Simulation summary

rutile germanium oxide (P4₂/mnm), molybdenum substitutional on germanium, net spin 0 μB at charge +2 and 1 μB at charge +1 by HISS + one-dimensional multiphonon theory with HSE06 coupling (remark: other routes probably dominate; such values missed their lab check badly, and real capture can be far faster) → σp(T = 300 K) for direct multiphonon capture of a hole at a defect of charge +1 1.1e-21 cm²
CH₃CH₂C on the Al-terminated (110) surface of D0₂₃ ZrAl₃ by rev-vdW-DF2 → net adsorbate charge (Bader partitioning of the electron density) -1.81 e, ΔΦ (after minus before adsorption) at one adsorbate per 1.47 nm² -0.04 eV, top harmonic vibrational frequency of the adsorbed species 2997 cm-1
dissociation of adsorbed CH₃CH₂I into adsorbed CH₂CH₂I and H on Cl-precovered Ir(111) (7.8 Cl atoms per nm²), 1.03 nm² cell by RPBE//rev-vdW-DF2 (remark: the barrier may be too high, as the path starts above the reactants' lowest state; the layer rearranges into a higher form than its reference, and a lower one may exist; the search may have missed a lower arrangement of the layer) → reverse reaction barrier with respect to separately adsorbed products 0.11 eV, transition-state energy referenced to the vapor-phase reactant 2.12 eV, TS energy shift, covered minus clean surface, gas-referenced 1.98 eV
rutile stannic oxide, nitrogen substitutional on oxygen complexed with an indium substitutional on tin, charge +4, C1 symmetry, local vibrational mode: the highest of 4, mainly a stretch of O-N by r2SCAN (remark: its lab check passed, but had no case like this) → harmonic vibrational frequency 1281 cm-1, harmonic vibrational frequency with the defect's ¹⁴N replaced by ¹⁵N 1259 cm-1, harmonic wavenumber after ¹⁶O → ¹⁸O isotopic substitution of one oxygen atom 1.26 Å from the defect's nitrogen 1255 cm-1